Simulation summary

compound & symmetry & system & method & remark & ΔBE(As 3d) vs. defect-free bulk [eV] \\
\hline
zincblende gallium arsenide & F-43m, no. 216 & O interstitial, charge 0, atom: As with 1 O at 1.76 Å and 3 Ga at 2.43 to 2.45 Å, 1.8 Å from the defect & PBEsol ΔSCF on r²SCAN geometries & such values missed their lab check; one k-point can split like atoms by about 0.3 eV; r2SCAN's shift here is within 25% of that measured for like bonds & 0.52 \\